[r2SCAN meta-GGA] Ba3Sc2TaO9 in P-3m1: states at the Fermi level per eV per atom of its element (Ba 5d) = 0.032, states at the Fermi level per eV per atom of its element (Sc 3d) = 0.014, states at the Fermi level per eV per atom of its element (Ta 5d) = 0.005, states at the Fermi level per eV per atom of its element (O 2p) = 0.47
[r2SCAN meta-GGA] Ag5Zn2Al2 in P-1, #2: states at the Fermi level per eV per atom of its element (Ag 4d) = 0.041, states at the Fermi level per eV per atom of its element (Zn 3d) = 0.006, states at the Fermi level per eV per atom of its element (Al 3p) = 0.38
[r2SCAN meta-GGA] NiZnGa4 in P4/mcc, #124: states at the Fermi level per eV per atom of its element (Ni 3d) = 0.48, states at the Fermi level per eV per atom of its element (Zn 3d) = 0.012, states at the Fermi level per eV per atom of its element (Ga 4s) = 0.078, states at the Fermi level per eV per atom of its element (Ga 4p) = 0.28
[r2SCAN meta-GGA] Pt6Zn5Ga in Immm: states at the Fermi level per eV per atom of its element (Pt 5d) = 0.13, states at the Fermi level per eV per atom of its element (Zn 3d) = 0.007, states at the Fermi level per eV per atom of its element (Ga 4s) = 0.059, states at the Fermi level per eV per atom of its element (Ga 4p) = 0.23
[r2SCAN meta-GGA] NbV2W3Mo6 in Cmmm, #65: states at the Fermi level per eV per atom of its element (Nb 4d) = 0.30, states at the Fermi level per eV per atom of its element (V 3d) = 0.51, states at the Fermi level per eV per atom of its element (W 5d) = 0.27, states at the Fermi level per eV per atom of its element (Mo 4d) = 0.33
[r2SCAN meta-GGA] Mn5Rh6Si in Immm, #71: states at the Fermi level per eV per atom of its element (Mn 3d) = 0.27, states at the Fermi level per eV per atom of its element (Rh 4d) = 0.52, states at the Fermi level per eV per atom of its element (Si 3p) = 0.18
[r2SCAN meta-GGA] CaZr2Pt2 in I4/mmm: states at the Fermi level per eV per atom of its element (Ca 3d) = 0.37, states at the Fermi level per eV per atom of its element (Zr 4d) = 0.52, states at the Fermi level per eV per atom of its element (Pt 5d) = 0.095
[r2SCAN meta-GGA] La2Ru3Ir in R-3m, #166: states at the Fermi level per eV per atom of its element (La 5d) = 0.25, states at the Fermi level per eV per atom of its element (La 4f) = 0.065, states at the Fermi level per eV per atom of its element (Ru 4d) = 1.28, states at the Fermi level per eV per atom of its element (Ir 5d) = 1.00
[r2SCAN meta-GGA] La4N3S in R-3m, #166: states at the Fermi level per eV per atom of its element (La 5d) = 0.29, states at the Fermi level per eV per atom of its element (La 4f) = 0.039, states at the Fermi level per eV per atom of its element (N 2p) = 0.035, states at the Fermi level per eV per atom of its element (S 3p) = 0.022
[r2SCAN meta-GGA] ScPt3Ge2 in C2/m, #12: states at the Fermi level per eV per atom of its element (Sc 3d) = 0.56, states at the Fermi level per eV per atom of its element (Pt 5d) = 0.25, states at the Fermi level per eV per atom of its element (Ge 4s) = 0.038, states at the Fermi level per eV per atom of its element (Ge 4p) = 0.31
[r2SCAN meta-GGA] Ti2RhSi2 in P4/mbm: states at the Fermi level per eV per atom of its element (Ti 3d) = 0.90, states at the Fermi level per eV per atom of its element (Rh 4d) = 0.43, states at the Fermi level per eV per atom of its element (Si 3p) = 0.081
[r2SCAN meta-GGA] Sr2Pt8Ge in Amm2, #38: states at the Fermi level per eV per atom of its element (Sr 4d) = 0.13, states at the Fermi level per eV per atom of its element (Pt 5d) = 0.49, states at the Fermi level per eV per atom of its element (Ge 4s) = 0.033, states at the Fermi level per eV per atom of its element (Ge 4p) = 0.27
[r2SCAN meta-GGA] Fe3Co4Rh in P4/mmm, #123: states at the Fermi level per eV per atom of its element (Fe 3d) = 0.50, states at the Fermi level per eV per atom of its element (Co 3d) = 0.58, states at the Fermi level per eV per atom of its element (Rh 4d) = 1.11
[r2SCAN meta-GGA] Y3AgIn2 in P4/mmm, #123: states at the Fermi level per eV per atom of its element (Y 4d) = 0.85, states at the Fermi level per eV per atom of its element (Ag 4d) = 0.083, states at the Fermi level per eV per atom of its element (In 5s) = 0.041, states at the Fermi level per eV per atom of its element (In 5p) = 0.26
[r2SCAN meta-GGA] Hf4C3As in P63/mmc: states at the Fermi level per eV per atom of its element (Hf 5d) = 0.28, states at the Fermi level per eV per atom of its element (C 2p) = 0.065, states at the Fermi level per eV per atom of its element (As 4s) = 0.009, states at the Fermi level per eV per atom of its element (As 4p) = 0.21
[r2SCAN meta-GGA] Mn5Rh6Zn in Immm, #71: states at the Fermi level per eV per atom of its element (Mn 3d) = 0.44, states at the Fermi level per eV per atom of its element (Rh 4d) = 0.80, states at the Fermi level per eV per atom of its element (Zn 3d) = 0.016